Computed values

Within SCAN, SiO2 (silica) [I41/amd] is found to have a total energy with respect to the P213 structure of 190.1 meV atom⁻¹.